Computed values

formula & space group & case & theory & result \\
\hline
La₅Bi₃Br & P6₃/mcm, #193 & - & r²SCAN+rVV10 & states at Fermi level with spin-orbit coupling 0.54 per eV per atom \\
SrCd₂P₂ & P3̄m1, #164 & - & DFT-r2SCAN & electron density of states mass 0.19 m_e; effective density of conduction states at 300 K 2.1e+18 per cm³; distance to the next conduction band 0.07 eV; hole mass 0.43 m_e; hole density of states mass 0.81 m_e; effective density of valence states at 300 K 1.8e+19 per cm³ \\
HgC3NH4Cl2 & P-1 & - & r²SCAN+rVV10 & elastic constant (C11) 26.1 GPa; elastic constant (C12) 7.3 GPa; elastic constant (C13) 5.7 GPa; elastic constant (C22) 22.1 GPa; elastic constant (C23) 14.5 GPa; elastic constant (C33) 31.9 GPa \\
C5H8O7P2S2 & C2/c & - & r²SCAN+rVV10 & nearest neighbours (H–O) 1.02 Å; nearest neighbours (C–H) 1.09 Å; nearest neighbours (C–O) 1.21 Å; nearest neighbours (C–C) 1.35 Å; nearest neighbours (P–O) 1.51 Å; nearest neighbours (C–S) 1.74 Å \\
BaAu₅Sn₂ & Immm, #71 & - & DFT-r2SCAN & colour CIELAB (L*) 82; colour CIELAB (a*) -2; colour CIELAB (b*) 5; colour CIELAB (C*) 6 \\
C16H9MnO6 & P-1 & - & r²SCAN+rVV10 & field gradient Vzz (Mn) 6.57 ×10²¹ V/m²; field gradient's asymmetry (Mn) 0.23; quadrupole coupling size (Mn) 52.4 MHz; highest NQR line (Mn) 15.6 MHz \\
Rb₃HfF₇ & Cm, #8 & - & DFT-r2SCAN & nearest neighbours (Hf–F) 2.06 Å; nearest neighbours (Rb–F) 2.72 Å \\
Li₂CoAlO₄ & C2/m, #12 & - & r²SCAN+U & electrons per atom (filled shells, Co 3d) 7.2; band centre from the valence band top (filled shells, Co 3d) -1.77 eV; electrons per atom (filled shells, Al 3p) 0.6; band centre from the valence band top (filled shells, Al 3p) -4.31 eV; electrons per atom (filled shells, O 2p) 5.2; band centre from the valence band top (filled shells, O 2p) -2.93 eV \\
Na₂Se₂O₇ & P1̄, #2 & - & DFT-r2SCAN & electron effective mass 0.65 m_e \\
La₄SnAs₂Se & P2/m, #10 & - & r²SCAN+rVV10 & plasma frequency 1.76 eV; rms Fermi velocity 4.45 ×10⁵ m/s; resistivity times mean free path 73.8 ×10⁻¹⁶ Ω m²; lowest plasma frequency 1.41 eV; highest plasma frequency 2.02 eV; resistivity times mean free path along best axis 54.2 ×10⁻¹⁶ Ω m² \\
Cs₄ScNp₃S₈ & R3̄m, #166 & Mössbauer signal from 237Np nuclei & r²SCAN+rVV10 & isomer shift against NpAl2 (Np) 21 mm/s \\
Ca5Cu2Rh2O12 & P1 & - & r²SCAN+U & energy above hull 82 meV/atom; density 4.55 g/cm³ \\